{"compound": "Ba3EuBr4F4", "space_group": "P4mm", "method": "DFT-r2SCAN", "D_calc [g/cm³]": 5.42, "formation energy ΔE_cp relative to the most competing phases [meV/atom]": 12, "cohesive energy [eV per atom]": 4.82}
{"compound": "NiLiF3", "space_group": "P1", "method": "r2SCAN+rVV10", "D_calc [g/cm³]": 4.11, "formation energy ΔE_cp relative to the most competing phases [meV/atom]": 19}
{"compound": "SnHgK2Te4", "space_group": "I-42m", "method": "DFT-r2SCAN", "D_calc [g/cm³]": 5.36, "formation energy ΔE_cp relative to the most competing phases [meV/atom]": -15}
{"compound": "Li2ZnSiS4", "space_group": "I-4", "method": "DFT-r2SCAN", "D_calc [g/cm³]": 2.53, "formation energy ΔE_cp relative to the most competing phases [meV/atom]": -24, "cohesive energy [eV per atom]": 3.81}
{"compound": "elpasolite AlKCs2F6", "method": "DFT-r2SCAN", "D_calc [g/cm³]": 4.25, "formation energy ΔE_cp relative to the most competing phases [meV/atom]": -40, "cohesive energy [eV per atom]": 4.57}
{"compound": "SnCo4MnZr2", "space_group": "R-3m", "method": "DFT-r2SCAN", "D_calc [g/cm³]": 8.33, "formation energy ΔE_cp relative to the most competing phases [meV/atom]": 5, "cohesive energy [eV per atom]": 4.93, "D(E_F) [per eV per atom]": 0.23}
{"compound": "NbNa3Se4", "space_group": "P-43m", "method": "DFT-PBE", "D_calc [g/cm³]": 2.14, "cohesive energy [eV per atom]": 3.56}
{"compound": "Sn2Ni2Ca13", "space_group": "Immm", "method": "DFT-r2SCAN", "D_calc [g/cm³]": 2.61, "cohesive energy [eV per atom]": 2.74, "D(E_F) [per eV per atom]": 0.558}
{"compound": "FeZr3", "space_group": "C2/m", "method": "DFT-r2SCAN", "D_calc [g/cm³]": 6.77, "formation energy ΔE_cp relative to the most competing phases [meV/atom]": 77, "cohesive energy [eV per atom]": 5.43, "D(E_F) [per eV per atom]": 0.96}
{"compound": "CoLiSbO4", "space_group": "Imma", "method": "r2SCAN+U", "D_calc [g/cm³]": 5.38, "formation energy ΔE_cp relative to the most competing phases [meV/atom]": 44}
{"compound": "Ba2BC3N3", "space_group": "R3m", "method": "DFT-PBEsol", "D_calc [g/cm³]": 3.74}
{"compound": "Ti2ThN4", "space_group": "I-42d", "method": "DFT-r2SCAN", "D_calc [g/cm³]": 7.08, "formation energy ΔE_cp relative to the most competing phases [meV/atom]": 115, "cohesive energy [eV per atom]": 6.56}
{"compound": "Li2CoSe2", "space_group": "Pmma", "method": "DFT-r2SCAN", "D_calc [g/cm³]": 3.79, "cohesive energy [eV per atom]": 3.49}
{"compound": "CoAsO4", "space_group": "I-4", "method": "r2SCAN+U", "D_calc [g/cm³]": 3.31, "formation energy ΔE_cp relative to the most competing phases [meV/atom]": 106}
{"compound": "B4SeS3", "space_group": "P-3m1", "method": "DFT-r2SCAN", "D_calc [g/cm³]": 2.94, "formation energy ΔE_cp relative to the most competing phases [meV/atom]": 18, "cohesive energy [eV per atom]": 4.92}
{"compound": "Na3VTe4", "space_group": "P-43m", "method": "DFT-PBE", "D_calc [g/cm³]": 2.39, "formation energy ΔE_cp relative to the most competing phases [meV/atom]": 97, "cohesive energy [eV per atom]": 2.84}